Within rev-vdW-DF2, the H₂ adsorbate on Rh(111) with an existing adlayer of 2.5 C5H4Me per nm² (1.57 nm² surface supercell) (remark: an adsorbed state may be short-lived; only a state on top of the layer, and a chemisorbed one may have been missed; it may split as it lands) is found to have a r(H–H) within the adsorbate of 0.75 Å.
Within rev-vdW-DF2, H₂ adsorbed on Al-terminated Al₃Ta(110) precovered with 8.6 Cl per nm² (1.4 nm² surface supercell) (remark: the surface itself rearranges; the layer has a lower arrangement that the search missed; may include a further rebuilding of the surface) is found to have a r(H–H) within the adsorbate of 0.75 Å.